Calculated properties

We ran r2SCAN+rVV10//rev-vdW-DF2 on the reaction CH3CH2OH* → CH2CH2OH* + H* on Ru(0001) (remark: the same calculation in rev-vdW-DF2 missed its lab check) and found that its activation barrier relative to the adsorbed reactant is 0.56 eV and its apparent activation barrier, referenced to the gas-phase reactant is -0.45 eV.